DFT results

ordered Zr₀.₅Ti₂.₅GaO in Amm2, No. 38 was studied in HISS, where its calculated energy band gap equals 0.0 eV. Within r²SCAN, ordered In₀.₈₇₅Al₀.₁₂₅As in Amm2, No. 38 is found to have an enthalpy of formation of -0.4 eV per atom. MnFe₂Si₃ in Cmmm, No. 65 was studied in r²SCAN, where its net spin moment equals 0.8 Bohr magnetons per atom. Within HSE06+D3, Bi₃SbS₂Te₄ in R3m, No. 160 (-3.6% biaxial (0001) strain at constant perpendicular cell length) is found to have a calculated energy band gap of 0.9 eV. Ca2LaPt2PdGa3 in Amm2 was studied in LDA, where its electronic density of states near the Fermi level (within about 0.2 eV) equals 0.553 states/eV per atom. Within HSE12, TiNi₄Al₅ in P4/mmm, No. 123 (biaxial ε_∥ = -2%, (001) plane) is found to have a calculated energy band gap of 0.0 eV. Within PET-MAD-S 1.6+D3(BJ) (machine-learned potential), MgHg6Te7 in R3m is found to have a mean atomic volume of 35 Å^3/atom. C14H8S2 in P21/c (on the lattice of C14H8Se2) was studied in HLE17 (remark: doubtful), where its hole effective mass m_h* harmonically averaged over directions equals 5.183 m_e.